DFT results

- zircon (ZrSiO4), (110) slab, 9.4 Å film: HSE06@PBE calculated smallest direct gap 6.403 eV
- (110)-oriented half-Heusler FeTaSb surface (F-43m), 8.3 Å film: r2SCAN meta-GGA work function 4.19 eV
- (110)-oriented fluorite-type SrF2 surface, 10.4 Å film: HSE06@PBE electron affinity 0.83 eV
- Sc4InN5 (Immm), (010) surface, 9.0 Å film: r2SCAN+rVV10 electron affinity 2.95 eV
- HfCe3O8 (Pm-3m): DFT (PBEsol) mean electronic relative permittivity 7.298, long-wavelength refractive index (mean over directions) 2.701, birefringence (extraordinary less ordinary index) 0.000
- (10-10)-oriented FeNi surface (R-3m), 5.0 Å film: DFT (PBEsol) density of states within about 0.2 eV of the Fermi level 1.090 states/eV per atom, spin polarisation near the Fermi level -68.05 %, largest spin moment on one atom 2.865 μB
- (100)-oriented SnZnO3 surface (C2/m), 12.6 Å film: DFT (PBE) ionization potential 6.15 eV
- ordered LiTa0.5Nb0.5O3 (R3): DFT (PBEsol) volume 10.5 Å³ per atom
- WCrLa4O12 (Amm2): DFT (PBEsol) (remark: doubtful) hole mass (harmonic mean over directions) 2.185 m_e
- SnSSe (C2/m), sheet, 3 layers: PBE+D3(BJ) electron affinity 5.23 eV
- B2 AlCo, neutral missing aluminum atom, 32-atom cell: DFT (PBE) mean outward shift of the defect site's first shell of neighbours -0.009 Å, largest shift of a host atom 0.039 Å
- O3-NaCoO2 (R-3m), (11-20) surface, 5.8 Å film: r2SCAN meta-GGA ionization potential 3.65 eV
- (110)-oriented ordered Sn0.5Ge0.5Se0.5Te0.5 surface (P4mm), 5.9 Å film: PET-OMat-S (machine-learned potential) surface energy 0.09 J/m²
- WSnTe3Se (C2/m): DFT-LDA density of states within about 0.4 eV of the Fermi level 0.551 states/eV per atom
- (11-20)-oriented ordered Si0.5Ge0.25Sn0.25 surface (P3m1), 8.2 Å film, hydrogen-capped: HSEsol calculated band gap 1.94 eV
- rock-salt GeC: MACE-MPA-0 (machine-learned potential) shear modulus (Hill average) 98.15 GPa, Young's modulus (Hill average) 246.6 GPa, elastic constant C11 259.9 GPa, elastic constant C12 123.1 GPa, elastic constant C44 125.0 GPa